According to r2SCAN on r2SCAN+rVV10 geometries, a C atom (bonded to 2 H and 2 C; one of 2 alike) of intact adsorbed tricarbonyl(1,3-cyclohexadiene)ruthenium on surface-hydroxylated m-HfO2(-111) (2.3 OH_t and 2.3 OH_br per nm²) (surface coverage 0.76 nm⁻²) has a Bader charge of C (ground state) of 0.11 e, a Bader charge of C (with the core hole, counting its charge) of -1.04 e and an adsorbate's gain of Bader electrons with the core hole (which overstates the charge transfer) of 0.07.
At the DFT (r2SCAN) level, carbon at an interstitial site in low quartz (silica) (charge +2, atom: C with 2 O at 1.26 to 1.28 Å and 1 Si at 1.88 Å, part of the defect) (remark: metastable, as the same atoms form a lower defect) shows a Bader charge of C (ground state) of 1.11 e.